gallium nitride GaN, defect pair of F substituting for N and P substituting for N (FN–PN), charge +2, Cs symmetry, local vibrational mode: the 3rd highest of 4, in a phonon gap | r2SCAN | KE(defect P)/KE(mode): 0.72 | mode KE fraction on one Ga at 2.23 Å from defect P (higher of 2 values): 0.07 | fractional contribution to the mode kinetic energy from a Ga neighbour 2.20 Å away from the P of the defect: 0.06 | fractional contribution to the mode kinetic energy from a Ga neighbour 2.18 Å away from the P of the defect: 0.06 | fraction of the mode's kinetic energy on a Ga atom 2.23 Å from the defect's P atom (smaller fraction of 2 such atoms): 0.05 | angle between the c axis and the displacement of the defect P atom: 52 °
zinc-blende BAs, defect pair of C substituting for As and C substituting for As (CAs–CAs), charge 0, Cs symmetry, local vibrational mode: the 9th highest of 12 found about its light atoms, in a phonon gap | r2SCAN (remark: the structure may be metastable in r2SCAN; further local modes may be missing) | proportion of the vibrational mode's kinetic energy carried by the defect C with the larger separation from its closest B: 0.34 | mode KE fraction on one B at 1.62 Å from defect C (higher of 2 values): 0.13 | fraction of the mode's kinetic energy on a B atom 1.62 Å from the defect's C atom (smaller fraction of 2 such atoms): 0.12 | fractional contribution to the mode kinetic energy from a B neighbour 1.63 Å away from the C of the defect: 0.11 | fraction of the mode's kinetic energy on the defect C atom that is closer to its nearest B: 0.07 | fractional contribution to the mode kinetic energy from a B neighbour 1.59 Å away from the C of the defect: 0.06
zinc-blende GaAs (F-43m), Se on As's site next to Si on As's site, charge 0, Cs symmetry, local vibrational mode: the highest of 3 | r2SCAN | KE(defect Si)/KE(mode): 0.79 | fractional contribution to the mode kinetic energy from a Ga neighbour 2.36 Å away from the Si of the defect: 0.11 | mode KE fraction on one Ga at 2.37 Å from defect Si (higher of 2 values): 0.04 | fraction of the mode's kinetic energy on a Ga atom 2.37 Å from the defect's Si atom (smaller fraction of 2 such atoms): 0.04 | angle of the mode eigenvector to a ⟨100⟩ axis at the defect's silicon atom: 18 °
alpha-quartz GeO2 (P3_121, #152), defect pair of N substituting for O and a H interstitial defect (N_O–H_i), charge +1, C1 symmetry, local vibrational mode: the 2nd highest of 3, a bend or wag of H across its bond to N | r2SCAN | KE(defect H)/KE(mode): 0.85 | KE(defect N)/KE(mode): 0.14 | angle between the c axis and the displacement of the defect H atom: 53 °